Calculated properties

r2SCAN run on InPbI₂Br (space group Cm) finished: formation enthalpy = -0.87 eV per atom
MS-B86bl run on B₃PAsSb (space group P3m1) finished: formation enthalpy = 0.05 eV per atom
PET-OMat-S (machine-learned potential) run on BaLaGa₂Ge₂ (space group P3̄m1) finished: formation enthalpy = -0.65 eV per atom
PBEsol run on ordered Hf₀.₇₅Ti₀.₂₅C (space group Pmmm) finished: formation enthalpy = -0.97 eV per atom
HSE06 run on ordered AlP₀.₈As₀.₂ (space group R3m) (remark: doubtful: it includes the strain energy of another functional's geometry) finished: formation enthalpy = -0.71 eV per atom
LDA run on W₃Ta (space group Pmm2) (remark: doubtful: it includes the strain energy of another functional's geometry) finished: formation enthalpy = 0.11 eV per atom
LDA run on ordered Sn₀.₂Ge₀.₁Si₀.₇ (space group Imm2) (remark: doubtful: it includes the strain energy of another functional's geometry) finished: formation enthalpy = 0.10 eV per atom
r2SCAN run on SrMgPdSnGe (space group C222₁) finished: formation enthalpy = -0.62 eV per atom
SevenNet-0 (machine-learned potential) run on Cd4HgSSeTe3 (space group Cm) finished: formation enthalpy = -0.47 eV per atom
vdW-DF3-opt2 run on Ga4C2SSe (space group I-4) finished: formation enthalpy = -0.14 eV per atom
HSE06 run on HfPtNiGa (space group P6̄m2) finished: formation enthalpy = -0.90 eV per atom
r2SCAN run on ordered Sn₀.₅Ge₀.₂₅Si₀.₂₅As (space group I4̄2m) finished: formation enthalpy = 0.16 eV per atom